First-principles data

According to r²SCAN+rVV10, tetragonal nickel gallium silicide Ni$_8$GaSi (P4/m) has a density of 8.87 g cm⁻³, a cohesive energy of 4.96 eV per atom and a N(E$_F$) of 0.87 per eV per atom. Experiment gives As2O6Pb (P-31m) a density of 6.42 g/cm³ (288 K, specific gravity 15/15 C, crystalline salt). According to DFT (r2SCAN), trigonal As$_2$O$_6$Pb (P$\bar{3}$1m) has a density of 6.57 g cm⁻³, a formation energy with respect to competing phases of -67 meV atom⁻¹ and a cohesive energy of 4.24 eV per atom. As measured, LaAs2 (high-temperature LaAs2 type (above 750 C), C2/c) has a density of 6.389 g/cm³ (B2/b setting, gamma = 135.16 deg, X-ray diffraction). At the DFT (r2SCAN) level, LaAs2 (P21/c) shows a density of 6.28 g cm⁻³, a formation energy with respect to competing phases of -12 meV atom⁻¹ and a cohesive energy of 4.46 eV per atom. According to DFT (r2SCAN), tetragonal B$_2$BeF$_8$ (P$\bar{4}$) has a density of 2.33 g cm⁻³, a formation energy with respect to competing phases of 37 meV atom⁻¹ and a cohesive energy of 5.21 eV per atom. At the DFT (r2SCAN) level, orthorhombic tantalum molybdenum boride TaMoB$_2$ (Amm2) shows a density of 11.53 g cm⁻³, a formation energy with respect to competing phases of -5 meV atom⁻¹, a cohesive energy of 7.20 eV per atom and a N(E$_F$) of 0.37 per eV per atom. At the r²SCAN+rVV10 level, RbIn4I5 (P4/mmm) shows a density of 5.25 g cm⁻³, a formation energy with respect to competing phases of 53 meV atom⁻¹ and a cohesive energy of 2.55 eV per atom. At the DFT (r2SCAN) level, monoclinic BBaF$_3$O (P2$_1$) shows a density of 4.76 g cm⁻³, a formation energy with respect to competing phases of -22 meV atom⁻¹ and a cohesive energy of 5.85 eV per atom. According to DFT (PBE), tetragonal cesium indium telluride CsInTe$_2$ (I4/mcm) has a density of 4.98 g cm⁻³, a formation energy with respect to competing phases of 22 meV atom⁻¹ and a cohesive energy of 2.70 eV per atom. At the DFT (r2SCAN) level, BaCaCu (P21/m) shows a density of 3.52 g cm⁻³, a cohesive energy of 2.70 eV per atom and a N(E$_F$) of 0.95 per eV per atom. At the DFT (r2SCAN) level, HfMnAs (P4/nmm) shows a density of 10.80 g cm⁻³, a formation energy with respect to competing phases of 34 meV atom⁻¹, a cohesive energy of 4.89 eV per atom and a N(E$_F$) of 0.48 per eV per atom. According to DFT (r2SCAN), orthorhombic Ag$_2$NbO$_6$Sb (Imma) has a density of 6.28 g cm⁻³, a formation energy with respect to competing phases of 39 meV atom⁻¹ and a cohesive energy of 4.76 eV per atom. At the DFT (PBE) level, TmPt2 (Fd-3m) shows a density of 16.63 g cm⁻³, a formation energy with respect to competing phases of 52 meV atom⁻¹ and a N(E$_F$) of 0.63 per eV per atom.